DFT results

1. PtTe$_2$, 2D slab: r²SCAN (remark: doubtful: it includes the strain energy of another functional's geometry) E$_{form}$ -0.41 eV atom⁻¹